Calculated properties

1. tetragonal ordered Hf0.5Zr0.5O2 (space group I41md): PBEsol energy of formation -3.51 eV/atom
2. tetragonal CuNi2Co (space group I4/mmm): r2SCAN energy of formation 0.06 eV/atom
3. triclinic V2Se3 (space group P-1): PET-OMat-S (machine-learned potential) (remark: not the ground state) energy of formation -0.72 eV/atom
4. IrB (space group Pnma): PBEsol energy of formation -0.21 eV/atom
5. triclinic GaSeS (space group P1): PBEsol energy of formation -0.45 eV/atom
6. orthorhombic ordered Na0.8Li0.2I (space group Immm): PET-MAD-S 1.6 (machine-learned potential) energy of formation -1.58 eV/atom
7. monoclinic RhLaSi2 (space group P21/m): optB88-vdW (remark: doubtful: it includes the strain energy of another functional's geometry) energy of formation -0.81 eV/atom
8. tetragonal Al4Au3Rh3Fe2 (space group I4/mmm): MACE-MPA-0 (machine-learned potential) (remark: doubtful: it relaxed to a cell whose proportions differ from the given one's by over 8%) energy of formation -0.42 eV/atom
9. Rh4As4TeSe3 (space group R3): AM05 (remark: doubtful: it includes the strain energy of another functional's geometry) energy of formation -0.55 eV/atom
10. trigonal BiGa3Sb2Se6Te3 (space group P31m): r²SCAN-L (remark: doubtful: it includes the strain energy of another functional's geometry) energy of formation -0.30 eV/atom
11. half-Heusler ZrIrAs (space group F-43m): SevenNet-l3i5 (machine-learned potential) energy of formation -0.91 eV/atom
12. orthorhombic ordered MgTe0.25S0.75 (space group Amm2): PET-MAD-S 1.6+D3(BJ) (machine-learned potential) energy of formation -1.49 eV/atom
13. orthorhombic Mo10NbTa3Ti2 (space group Pmmm): PBEsol energy of formation -0.14 eV/atom
14. monoclinic NbMg2Ca3O6 (space group C2): WC (remark: doubtful: it includes the strain energy of another functional's geometry) energy of formation -2.63 eV/atom
15. monoclinic Al4Ga3LaO12 (space group Cm): rMS-RPBEl (remark: doubtful: it includes the strain energy of another functional's geometry) energy of formation -2.39 eV/atom
16. monoclinic SnZrCu4S6 (space group Cm): r2SCAN energy of formation -0.69 eV/atom